DFT results

Compound & Symmetry & System & Theory & Remark & Result \\
\hline
additional ruthenium atom in the amorphous Ge2As3Se5 matrix & - & q = 0, average of the lowest-energy sites of the cells & r²SCAN & not checked against measurements; a learned potential made the glass; the guest binds to a flaw of the glass in some cells; the glass settled further in some cells & incorporation energy with respect to bulk Ru -0.01 eV; solution energy relative to a free Ru atom -6.28 eV \\
SiTi & Pnma, #62 & substitutional La impurity at the Si site & RPBE on r2SCAN geometries & not checked against measurements & La impurity formation energy, referenced to bulk La and bulk Si 4.94 eV \\
an extra Ir atom in amorphous SiOCN with 11% H & - & charge +1, Fermi level at mid-gap, mean over cells' lowest sites & PBEsol on r2SCAN geometries & not checked against measurements; the glass is a bond-switching model & incorporation energy with respect to bulk Ir 3.94 eV; solution energy relative to a free Ir atom -4.43 eV \\
Si30B8O72 glass (a borosilicate with cation ratio B:Si = 4:15) & - & one CO2 molecule, most favorable site in one cell, center to nearest glass atom 3.32 Å before insertion, shortest contact after insertion 3.08 Å for O–O & rev-vdW-DF2 on r2SCAN+rVV10 geometries & not checked against measurements; the glass is a bond-switching model & E(host + dissolved gas) − E(host) − E(free gas) -0.39 eV \\